Simulation summary

C$_6$H$_3$B$_3$F$_9$K$_3$ (P$\bar{1}$), (0 1 0)-oriented surface, F termination above KHF, from the bulk band edges; r2SCAN+rVV10; electron affinity 1.50 eV
barium dichromate (C2/c), (0 1 0)-oriented surface, 2 O termination above 2 O and Cr$_2$O$_2$, from the bulk band edges; HSE06; electron affinity 5.26 eV
MnV$_4$Se$_8$ (F$\bar{4}$3m), (1 1 1)-oriented surface, V termination above 3 Se, from the bulk band edges; HSE06; electron affinity 3.41 eV
tetrabromophosphonium tribromide (Pnma), (0 1 1)-oriented surface, Br termination above 2 Br, from the bulk band edges; r2SCAN+rVV10; electron affinity 5.15 eV
Sr$_6$Y$_2$Al$_4$O$_{15}$ (C2), (2 0 $\bar{1}$)-oriented surface, a half-occupied layer of Sr termination above O, from the bulk band edges; HSE06; electron affinity 0.06 eV
IO2F (P212121), (001) surface, ending in O over F, from the bulk band edges; HSE06; electron affinity 5.57 eV
C7H9BrCuN (C2/c), (100) surface, ending in 2 H over 2 H and 2 C, from the bulk band edges; HSE06; electron affinity 2.30 eV
magnesiochromite (magnesium chromite), (1 0 0)-oriented surface, a half-occupied layer of Cr termination above 2 O, from the bulk band edges; HSE06; electron affinity 3.04 eV